{"compound": "BH2OC(CH3)(CHC(CH3)(O)) adsorbed on Mo(110)", "method": "rev-vdW-DF2", "remark": "this method missed its lab check", "adsorption energy (negative if bound) [eV]": -3.42, "formation energy (against BH3(g), H2O(g), CH4(g) and H2(g)) [eV]": 0.14}